monoclinic HfZr$_4$C$_5$ (hafnium zirconium carbide) (C2/m), Vac$_\text{Zr}^{0}$ (site 2 of 2), relative to the pure elements, supercell of 30 atoms by DFT-PBEsol -> ΔE$_f$ 9.8 eV
cubic BaNbO$_3$, Ge$_\text{Nb}$, substituted fraction x = 1/8 by rVV10 (remark: doubtful) -> DOS within ~0.4 eV of E$_F$ 0.277 states/eV per atom
HfSnGeSiO8 (Imm2) by DFT-PBEsol -> mass per unit volume 6.931 g/cc, mean NN distance 1.861 Å, a-axis length 6.415 Å, lattice parameter b 6.520 Å, unit-cell parameter c 6.024 Å, average distance from Sn to its 6 nearest neighbors 2.050 Å
trigonal intermetallic PtNiAl$_3$ (P3m1), Vac$_\text{Al}^{0}$ (site 6 of 9), relative to the pure elements, supercell of 45 atoms by r²SCAN+rVV10 -> ΔE$_f$ 3.0 eV
tetragonal K$_2$NaO$_4$Sb (I$\bar{4}$), (100) surface plane, 15.3 Å slab by OFR2 -> CBM depth below vacuum 3.3 eV
monoclinic Bi$_2$O$_6$S (C2/c), (001) surface plane, 11.7 Å slab by DFT-PBEsol -> CBM depth below vacuum 2.6 eV
monoclinic CoNi$_4$O$_8$ (cobalt nickel oxide) (C2/m) by DFT-PBEsol (remark: doubtful: two programs disagree under PBEsol) -> DOS within ~0.4 eV of E$_F$ 0.527 states/eV per atom, spin polarization ratio near the Fermi energy -32.30 %
tetragonal Ti$_2$C (titanium carbide) (I4$_1$/amd) by DFT-r2SCAN -> DOS within ~0.4 eV of E$_F$ 0.499 states/eV per atom